{"compound": "Cu3Ti-type Cu3Sn (100) surface", "system": "4.2 Å slab", "method": "DFT (LDA)", "average nearest-neighbor distance [angstrom]": 2.549, "distance between the top and bottom atomic planes of the slab [angstrom]": 2.613, "shortest interatomic contact [angstrom]": 2.482}
{"compound": "ordered Hf0.5Ti0.5Sn0.5Si0.5O4", "space_group": "I-4m2, no. 119", "method": "SevenNet-0+D3(BJ) (machine-learned potential)", "remark": "doubtful: the cell and its end members may not have kept one structure", "Hf2SnSiO8–Ti2SnSiO8 mixing energy (I-4m2 endmembers as reference) [meV per atom]": -16.16}
{"compound": "zinc monoselenide (ZnSe)", "system": "(110) face, 4.1 Å slab", "method": "hybrid DFT (HSE06)", "theoretical band gap [eV]": 3.42, "experiment": "bulk ZnSe (zincblende, F-43m): band gap 2.82 eV (0 K)"}
{"compound": "CSi7", "space_group": "R3, no. 146", "method": "DFT-PBEsol", "a-axis lattice constant [angstrom]": 8.759, "c [angstrom]": 5.636}
{"compound": "zinc-blende tin monocarbide (110) surface", "system": "H-terminated 3.6 Å slab", "method": "DFT (r2SCAN)", "valence band maximum below the vacuum level [eV]": 5.14}
{"compound": "La2YScO6", "space_group": "Cm, no. 8", "method": "MACE-MPA-0+D3(BJ) (machine-learned potential)", "ΔE_f [eV/atom]": -3.64}
{"compound": "RbO (100) surface", "space_group": "Immm, no. 71", "system": "4.2 Å slab", "method": "DFT-PBE", "CBM depth below vacuum [eV]": 0.88}
{"compound": "HfMoCN", "space_group": "P3m1, no. 156", "system": "neutral molybdenum vacancy defect (Vac_Mo), 36-atom supercell", "method": "DFT-PBE", "avg. 1NN radial relaxation around the defect (+ outward, − inward) [angstrom]": 0.103, "maximum change in position of a host atom [angstrom]": 0.147}